DFT results

hexagonal TbCo6Ge6 (P6/mmm) by DFT-r2SCAN => Tb 5d projected DOS at the Fermi level (states/eV per Tb atom) 0.17, Co 3d projected DOS at the Fermi level (states/eV per Co atom) 0.36, Ge 4s projected DOS at the Fermi level (states/eV per Ge atom) 0.009, Ge 4p projected DOS at the Fermi level (states/eV per Ge atom) 0.095
triclinic TlSbSeS (P-1) by r2SCAN+rVV10 => electron effective mass along a direction 2° from [100] 0.19 m_0, conduction-band effective mass at 15° to the b direction 0.37 m_0, electron effective mass along a direction 13° from the reciprocal axis c* 1.2 m_0
orthorhombic MoNiPt2 (Pmmn) by DFT-r2SCAN => ΔEf -0.28 eV per atom
monoclinic Mg3PdO2(BO3)2 (C2/m) by DFT-r2SCAN => n-type DOS effective mass 18 m_0, CB effective density of states at room temperature 1.9e+21 cm⁻³, energy distance from the lowest conduction band to the next 0.20 eV, mh* 1.8 m_0, mh* (DOS) 1.9 m_0, effective density of states at the valence band edge at room temperature 6.6e+19 cm⁻³
La5Cu2Zn (I4/mcm) by DFT-r2SCAN => avg. Bader vol. (La) 28.0 Å^3, avg. Bader vol. (Cu) 25.4 Å^3, avg. Bader vol. (Zn) 31.4 Å^3
Nb2Se3 (P21/m) by DFT-r2SCAN => Fermi-level density of states 0.40 per eV per atom
orthorhombic Ba2LaF8 (Immm) by DFT-r2SCAN => reflectance at a wavelength of 450 nm 3 %, reflectance at a wavelength of 550 nm 3 %, reflectance at a wavelength of 633 nm 4 %, reflectance at a wavelength of 650 nm 5 %
monoclinic KSbBr4 (C2/c) by r2SCAN+rVV10 => atomic volume 37.4 A^3/atom